Calculated properties

am-InGaZnO4, O atom (bonded to 1 Ga and 3 Zn; 3.43 Å from the defect) at interstitial H (charge -1; as H on metal; nearest metals Zn at 1.7 Å, Zn at 1.8 Å, In at 2.2 Å, Zn at 2.5 Å and In at 3.2 Å) / r2SCAN (remark: not checked against measurements; a learned potential made the glass; usually not the lowest form at this charge; without the cell's charged background, about 0.2 eV higher per unit of positive charge; with the core hole its sign may differ) / O 1s BE shift (initial state only) vs. mean O BE of the defect-free film: 0.11 eV / initial-state O 1s core-level binding energy shift relative to the same atom in the defect-free structure: -0.09 eV
clean tungsten (110) surface, H2 adsorbed on a full inhibitor layer of benzaldehyde (bound by benzaldehyde → C7H5O* + ½ H2; 2.0 per nm²), 10 Pa gas pressure, 1.48 nm² cell / transition-state theory on r2SCAN+rVV10 (remark: this method missed its lab check on layers' densities and losses) / log₁₀ of the equilibrium fractional surface coverage of the undissociated molecule at 250 °C, reactions excluded: -7.4
amorphous multicomponent oxide with In, Ga and Zn cations in a mole ratio of 1:2:1, O atom (bonded to 2 In and 1 Zn at 1.93 to 2.20 Å), quenched structure 1, no defects / HSE06 on r2SCAN geometries (remark: such values missed their lab check; a learned potential made the glass) / ¹⁷O quadrupole coupling C_Q (eQV_zz/h): 5.84 MHz
gas-phase reaction MgCl(OMe) → MgCl + OMe / r2SCAN-D4//PBE0-D3(BJ) (remark: not checked against measurements) / bond dissociation enthalpy, ΔH_298: 363.1 kJ mol⁻¹
amorphous SiO2 with 4.1 OH per nm², reaction O-H* + Hf(NMe2)4 → O-Hf(NMe2)3* + HNMe2 (Hf(NMe2)4 = tetrakis(dimethylamido)hafnium) at a full inhibitor layer of benzotriazole (bound by benzotriazole + OH* → C6H4N3* + H2O; 2.1 per nm²), less one molecule per cell,, 1.45 nm² cell / optB88-vdW//r2SCAN+rVV10 (remark: not checked against measurements; one patch of a glass that a learned potential made; the reference layer relaxed to a lower form; the slab has a lower form) / ΔETS (vs. separated reactants): -0.79 eV / energy barrier with respect to the adsorbed state: 0.36 eV / reaction energy from the separated reactants to the adsorbed products: -2.58 eV / reaction energy from the separated reactants to the separated products: -1.65 eV
Ni at the Σ3 (112)[1-10] symmetric tilt grain boundary in fcc Cu, substituting for Cu, 3.19 solute atoms per nm² / LAK + Landauer transport (remark: the same calculation in r2SCAN missed its lab check on pure metals' clean boundaries; the solute hardly binds there; the solute's site lies off the boundary plane; may not be converged) / impurity-induced excess boundary resistance (resistance × area): 0.035 fΩ m² / resistance-area product: 0.145 fΩ m² / R̄: 14.0 % / Landauer conductance per unit area: 0.9681 ×10¹⁵ S/m²
SiC in F-43m, in shear on (111) along [-1-12], other stresses relaxed / r2SCAN / elastic strain energy per atom at a shear strain of 1.4%: 1.1 meV/atom / elastic strain energy per atom at a shear strain of 3.5%: 6.8 meV/atom / elastic strain energy per atom at a shear strain of 7%: 28.0 meV/atom / elastic strain energy per atom at a shear strain of 10.5%: 64.8 meV/atom / elastic strain energy per atom at a shear strain of 14%: 118.2 meV/atom / elastic strain energy per atom at a shear strain of 17.5%: 188.7 meV/atom
H-free amorphous silicon oxycarbide with 9 at.% C (Si42C10O64 model), reaction Si-C + H2O → Si-OH + H-C of one molecule with one Si-C bond, single site chosen for low TS energy, bond length: 2.05 Å, attacked Si coordination: 2 O + 2 C, leaving C coordination: 4 Si, angles to the bond at that C: 100°, 101°, 113° / transition-state theory on r2SCAN+rVV10 (remark: not checked against measurements; the glass is a bond-switching model; may be several orders of magnitude too high; no tunnelling or back reaction) / intrinsic rate constant at 25 °C with the molecule in place at the bond (log10 of the value in s⁻¹): -1.7 / log10 of the number of reactions per bond per second at 25 °C when equilibrated with the gas at 1 bar: -2.1
bixbyite O3Sc2, interstitial chromium atom, using elemental reference phases for the atomic chemical potentials / rev-vdW-DF2 with HSE06 band edges (remark: a lower state may be missing; not checked against measurements) / formation energy with the Fermi level at midgap: 2.27 eV / favored charge state for the Fermi level at the gap center: 2 e
H interstitial defect in amorphous Ga2O3, 180-atom supercell, sample 4 / HSE06 (relaxed in HSE06) + transition-state theory with r2SCAN prefactors (remark: a learned potential made the glass; the activation energy is too high, to judge by measurements) / Ea of defect diffusion in charge state +1, 100–400 °C: 1.10 eV / Arrhenius pre-exponential of the diffusivity as log10(D0 in cm²/s), q = +1, T = 100–400 °C: -2.3
polar Pca2₁ phase of HfO2 with 6.25 cat.% Gd and compensating vacancies on 1.56% of O sites, (111) thin film under +1% epitaxial strain, equal biaxial, one Hf30Gd2O63 SQS supercell, single-domain, Cartesian 1 along the longest lattice vector of the polar cell, 3 along +P with fluorite as the zero of polarization / r2SCAN (remark: not checked against measurements) / elastic tensor component C11: 320 GPa / elastic tensor component C22: 381 GPa / elastic tensor component C33: 380 GPa / elastic tensor component C23: 119 GPa / elastic tensor component C13: 89 GPa / elastic tensor component C12: 120 GPa
formation of cyclo[C(CH3)(SiCl)CHCHCHCH]* and Cl* from cyclo[C(CH3)(SiCl2)CHCHCHCH]* on the Si termination of PtSi(011) (lattice constants b < a < c) / rev-vdW-DF2 (remark: not checked against measurements; the surface itself rearranges) / ΔE_rxn (species adsorbed separately): -0.07 eV